InVSe₄ (P2/m, no. 10), two-dimensional (2D) nanosheet, 1 layer; DFT (PBEsol); density of states within about 0.2 eV of the Fermi level: 0.619 states/eV per atom; spin polarisation near the Fermi level: 25.77 %; largest spin moment on one atom: 0.516 μB
Cu, film, in (111) orientation,, about 10 Å thick, with Pd for the outermost Cu; DFT (PBE); density of states within about 0.2 eV of the Fermi level: 0.398 states/eV per atom
Pt2Al3 (P-3m1), (10-10) surface, 14.6 Å film; DFT (PBEsol); density of states within about 0.2 eV of the Fermi level: 0.247 states/eV per atom
NiCoAl (F-43m); DFT-LDA; density of states within about 0.2 eV of the Fermi level: 1.557 states/eV per atom; mean Fermi velocity: 1.747 10⁵ m/s; spin polarisation near the Fermi level: -66.96 %; largest spin moment on one atom: 0.860 μB
V₂MnCo(110) surface (P4/mmm, no. 123), 4.0 Å film; r2SCAN meta-GGA (remark: doubtful); density of states within about 0.2 eV of the Fermi level: 0.782 states/eV per atom; largest spin moment on one atom: 2.430 μB
FeCoP(001) surface (Pnma, no. 62), 9.7 Å film; DFT (PBEsol); density of states within about 0.2 eV of the Fermi level: 0.752 states/eV per atom; spin polarisation near the Fermi level: -38.60 %; largest spin moment on one atom: 2.010 μB
CoNi₂(0001) surface (P3̄m1, no. 164), 6.0 Å film; vdW-DF; density of states within about 0.2 eV of the Fermi level: 1.377 states/eV per atom; spin polarisation near the Fermi level: -79.25 %; largest spin moment on one atom: 1.744 μB
InSn (C2/m, no. 12); revPBE; density of states within about 0.2 eV of the Fermi level: 0.480 states/eV per atom; mean Fermi velocity: 12.40 10⁵ m/s